Formula  Case  Method  Remark  Interlayer shear mode frequency in the rigid-layer approximation [1/cm]  LB mode frequency (rigid-layer approximation) [1/cm]
bilayer of PtSSe (Se-Pt-S from the bottom) on PtSSe (S-Pt-Se from the bottom) in AbC BcA stacking  sites lettered from the bottom, anions in capitals  optB86b-vdW  not checked against measurements  13.2  27.2